First-principles data

We ran r2SCAN+rVV10 on an isolated Si adatom on Al(100) (remark: this method missed its lab check on barriers) and found that its Ea for hopping along the fast-diffusion direction is 1.000 eV and its Ea for exchange with a surface atom is 0.612 eV.
When a single Co adatom on Cu(111) with Pd in a quarter of its top layer is calculated with RPBE (remark: not checked against measurements; the added element's arrangement is assumed), the Ea for hopping along the fast-diffusion direction is 0.099 eV.
When an isolated Sn adatom on Au(111) is calculated with RPBE (remark: the same calculation in r2SCAN+rVV10 missed its lab check on barriers), the Ea for hopping along the fast-diffusion direction is 0.088 eV and the Ea for exchange with a surface atom is 0.377 eV.
When an isolated Rh adatom on W(100) is calculated with RPBE (remark: the same calculation in r2SCAN+rVV10 missed its lab check on barriers), the Ea for hopping along the fast-diffusion direction is 0.842 eV, the Ed (hopping, second easiest direction) is 0.949 eV and the Ea for exchange with a surface atom is 1.425 eV.
When an isolated Zn adatom on H-covered Ru(0001) (1 ML H, fcc sites) is calculated with r2SCAN+rVV10 (remark: this method missed its lab check on barriers), the Ea for hopping along the fast-diffusion direction is 0.239 eV.
We ran HSE06//r2SCAN+rVV10 on a single Ag adatom on 1L-WS₂ (remark: the same calculation in r2SCAN+rVV10 missed its lab check on barriers) and found that its Ea for hopping along the fast-diffusion direction is 0.040 eV.
We ran HSE06//r2SCAN+rVV10 on a single gallium adatom supported on monolayer HfS₂ in the 1T phase (remark: the same calculation in r2SCAN+rVV10 missed its lab check on barriers; the program warned about an electronic state; may depend on the cell and k-mesh) and found that its Ea for hopping along the fast-diffusion direction is 0.114 eV.
We ran RPBE on a single Au adatom on Ir(111) under 3% of biaxial tension (remark: not checked against measurements) and found that its Ea for hopping along the fast-diffusion direction is 0.153 eV.
We ran RPBE on a single Ni atom adsorbed on the Mo(110) surface at a biaxial tensile strain of 1.5% (remark: not checked against measurements) and found that its Ea for hopping along the fast-diffusion direction is 0.377 eV.
We ran r2SCAN+rVV10 on one Cu adatom on 0.25 ML I/Pt(111) (remark: not checked against measurements; the program warned about an electronic state; the slab's magnetism may be an artefact; the added element's arrangement is assumed) and found that its Ea for hopping along the fast-diffusion direction is 0.381 eV.
We ran PBEsol on an isolated S adatom on Ag(111) (remark: the same calculation in r2SCAN+rVV10 missed its lab check on barriers) and found that its Ea for hopping along the fast-diffusion direction is 0.207 eV.
When a single Ni adatom on Ni(111) under 3% biaxial tensile strain is calculated with r2SCAN+rVV10 (remark: not checked against measurements), the Ea for hopping along the fast-diffusion direction is 0.089 eV.
We ran RPBE on an isolated C adatom on Nb(100) (remark: the same calculation in r2SCAN+rVV10 missed its lab check on barriers) and found that its Ea for hopping along the fast-diffusion direction is 1.827 eV.
When an isolated B adatom on Ta(110) is calculated with r2SCAN+rVV10 (remark: this method missed its lab check on barriers), the Ea for hopping along the fast-diffusion direction is 1.075 eV.